Formula, Symmetry, Functional, Result
Ta2Si3C4Ge, I-4m2, optB88-vdW, D(E) averaged from about 0.2 eV below to about 0.2 eV above EF 0.553 states/eV per atom
F2O6SeTeTl2, No. 6, r2SCAN meta-GGA, mean bond length at the Se site for 3-fold coordination 1.713 Å
Br2Cl4Rb2Se, No. 139, DFT (PBEsol), average electronic part of the relative permittivity 3.951; orientationally averaged refractive index in the long-wavelength limit 1.988; optical anisotropy Δn (ne − no) 0.139
IrRu3Sc2, No. 166, SevenNet-l3i5 (machine-learned potential), C44 33.35 GPa; Poisson's ratio (Hill) 0.400; vL (polycrystal) 5.018 km s⁻¹; aggregate shear-wave velocity VS 2.045 km s⁻¹; θD from the mean sound velocity 270.1 K